Simulation summary

The La_i× defect in Ag4LaBa3 (space group P4/mmm) (simulation box of 32 atoms) was studied in DFT (PBEsol), where its density of states N(E) averaged over approximately EF ± 0.4 eV equals 0.835 states/eV per atom.

Within DFT-LDA, Si substituting for C (next to 3 Nb and 3 V) in TaNb4VC3 (space group P3m1) (1 in 12) is found to have a density of states N(E) averaged over approximately EF ± 0.4 eV of 0.575 states/eV per atom.

Within r2SCAN+SOC, the C_i× defect in Zr2N (space group P-3m1) (simulation box of 27 atoms) is found to have a density of states N(E) averaged over approximately EF ± 0.4 eV of 0.595 states/eV per atom.

MoSi2-type Ti2Pd (space group I4/mmm) was studied in r2SCAN meta-GGA, where its density of states N(E) averaged over approximately EF ± 0.4 eV equals 0.692 states/eV per atom.

Within HSE06 hybrid DFT, the Ni_Co defect in AgCo4Hf (space group F-43m) (1/16 substitution) is found to have a density of states N(E) averaged over approximately EF ± 0.4 eV of 0.363 states/eV per atom, a spin polarisation near the Fermi level of 0.43 %, a net magnetic moment of the simulation cell (spin only) of 26.86 μB and a maximum local spin moment of 2.087 μB.

Within AM05, Pt substituting for Ir in Sr2IrCoSi2 (space group P-4m2) (1 in 4) is found to have a density of states N(E) averaged over approximately EF ± 0.4 eV of 0.550 states/eV per atom.

Within r2SCAN+D3(BJ)-ATM, the Al_Ga defect (11-fold site) in Ga6Pd4Ca (space group P-6m2) (8.33% Al substitution) is found to have a density of states N(E) averaged over approximately EF ± 0.4 eV of 0.325 states/eV per atom.

Within MS1, ZnHf4GeC2 (space group P-6m2) is found to have a density of states N(E) averaged over approximately EF ± 0.4 eV of 0.405 states/eV per atom.

A neutral O vacancy (site 1 of 8) in HfNb2TiO8 (space group Pm) (24-atom cell) was studied in r2SCAN meta-GGA (remark: doubtful: the average over energy may be far from the value at the Fermi level itself, and can even change the other way), where its density of states N(E) averaged over approximately EF ± 0.4 eV equals 0.342 states/eV per atom.

Within HSE06 hybrid DFT, the B_i× defect in VGe2 (space group I4/mmm) (simulation box of 27 atoms) is found to have a density of states N(E) averaged over approximately EF ± 0.4 eV of 0.323 states/eV per atom.

Within r2SCAN meta-GGA, the Mn_Ir defect (site 3 of 3) in NiIr4Ca2P3 (space group P-4m2) (1/12 substitution) is found to have a density of states N(E) averaged over approximately EF ± 0.4 eV of 0.480 states/eV per atom, a spin polarisation near the Fermi level of 1.66 %, a net magnetic moment of the simulation cell (spin only) of 3.537 μB and a maximum local spin moment of 3.129 μB.

The Vac_O× defect (site 3 of 5) in Zr2O (space group P312) (simulation box of 36 atoms) was studied in DFT (PBEsol), where its density of states N(E) averaged over approximately EF ± 0.4 eV equals 0.509 states/eV per atom.

Within r2SCAN meta-GGA, the Sn_Al defect (site 1 of 2) in Al4Ag (space group I4/m) (1/32 substitution) is found to have a density of states N(E) averaged over approximately EF ± 0.4 eV of 0.354 states/eV per atom.

Within DFT (PBEsol), Al5Ni2Co2Ru (space group Cm) is found to have a density of states N(E) averaged over approximately EF ± 0.4 eV of 0.470 states/eV per atom, a spin polarisation near the Fermi level of 1.69 % and a maximum local spin moment of 0.649 μB.

Within HSE12s, a neutral P vacancy (site 1 of 4) in Ta3NbP4 (space group Pmm2) (32-atom cell) is found to have a density of states N(E) averaged over approximately EF ± 0.4 eV of 0.228 states/eV per atom.

CdCu2GeSe2Te2 (space group Fmm2) was studied in HSE06 hybrid DFT, where its density of states N(E) averaged over approximately EF ± 0.4 eV equals 0.010 states/eV per atom, its shear modulus (VRH average) equals 23.32 GPa, its Hill-averaged Young's modulus equals 61.05 GPa and its Poisson's ratio from the Hill-averaged bulk and shear moduli equals 0.309.

Within HSE06 hybrid DFT, I substituting for Se in Y8SiSe3S4 (space group R-3m) (1 in 6) is found to have a density of states N(E) averaged over approximately EF ± 0.4 eV of 0.306 states/eV per atom.

Within DFT (PBEsol), the Ga_Cr defect in rock-salt CrN (space group Fm-3m) (1/16 substitution) (remark: not the ground state) is found to have a density of states N(E) averaged over approximately EF ± 0.4 eV of 0.914 states/eV per atom, a spin polarisation near the Fermi level of 51.92 % and a maximum local spin moment of 1.817 μB.

Within vdW-DF-C09, the Vac_Zr× defect (site 2 of 3) in WTaZr3C5 (space group Cm) (simulation box of 30 atoms) is found to have a density of states N(E) averaged over approximately EF ± 0.4 eV of 0.345 states/eV per atom.

Within HSE06+D3(BJ), Pd3PtTe8 (space group C2/m) is found to have a density of states N(E) averaged over approximately EF ± 0.4 eV of 0.371 states/eV per atom.

The Ge_Ga defect in Ga2AuLa (space group R-3m) (1/16 substitution) was studied in r2SCAN+SOC, where its density of states N(E) averaged over approximately EF ± 0.4 eV equals 0.419 states/eV per atom.

Within rev-vdW-DF2, Ga8RhSc2 (space group Cmmm) is found to have a density of states N(E) averaged over approximately EF ± 0.4 eV of 0.340 states/eV per atom.

Within HSE06 hybrid DFT, InAuMg2 (space group P4/mmm) is found to have a density of states N(E) averaged over approximately EF ± 0.4 eV of 0.311 states/eV per atom.

Within SG4, Ti2SiMoC4 (space group P3m1) is found to have a density of states N(E) averaged over approximately EF ± 0.4 eV of 0.302 states/eV per atom.